crystal & case & method & remark & activation energy from the adsorbed state [eV] \\
\hline
α-cristobalite SiO$_2$(101) at a single-silanol coverage of 4.9 groups/nm² & etch step (*O)3SiCl + H2O(g) → (*O)2SiCl(OH) + *OH (H2O breaking the Si-O back bond), 1.63 nm² cell & HSE06-D3(BJ)//r²SCAN+rVV10 with a ωB97M-V cluster correction & r2SCAN+rVV10 missed its lab check on barriers; a higher saddle may lie on the way & 1.92 \\